{"compound": "rock-salt YN", "space_group": "Fm-3m", "method": "PBEsol+SOC", "remark": "doubtful: the gap is so narrow that the bands may be crossed or inverted", "calculated band gap [eV]": 0.12, "expt.": "band gap 1.5 eV"}
{"compound": "ordered InSe0.5S0.5", "space_group": "P4/mmm", "system": "(1,1) superlattice", "method": "HSE12s", "calculated band gap [eV]": 0.00}
{"compound": "Tl2K2SeS", "space_group": "Pmc21", "system": "1 + 1 superlattice", "method": "r2SCAN", "calculated band gap [eV]": 1.51}
{"compound": "LiIr2Sn2", "space_group": "Pmmn", "method": "HSE06", "calculated band gap [eV]": 0.00}
{"compound": "ordered Mo0.5W0.5Si0.5Ge1.5", "space_group": "Cm", "system": "(2,2) superlattice", "method": "r2SCAN-L", "calculated band gap [eV]": 0.00}
{"compound": "TiRh4Cd2Al", "space_group": "P4/mmm", "method": "r2SCAN", "calculated band gap [eV]": 0.00}
{"compound": "CoNiAu2Cu2In2", "space_group": "Pmmm", "system": "2 + 2 superlattice", "method": "PBEsol+DMFT", "remark": "not the ground state", "calculated band gap [eV]": 0.00}
{"compound": "chalcopyrite CuTlSe2", "method": "HSE06", "calculated band gap [eV]": 0.00}
{"compound": "ordered Ba0.5Sr0.5Sb2", "space_group": "P-1", "system": "(2,2) superlattice", "method": "r2SCAN", "calculated band gap [eV]": 0.00}
{"compound": "ordered BaAl0.5Ga0.5SnH", "space_group": "P3m1", "system": "(1,1) superlattice", "method": "HSE06", "calculated band gap [eV]": 1.02}
{"compound": "MnSeS", "space_group": "P3m1", "system": "3 + 3 superlattice", "method": "PBEsol+DMFT", "calculated band gap [eV]": 0.00}
{"compound": "ordered Zr0.5Ti0.5PtSi2", "space_group": "Amm2", "system": "(1,1) superlattice", "method": "LDA", "calculated band gap [eV]": 0.00}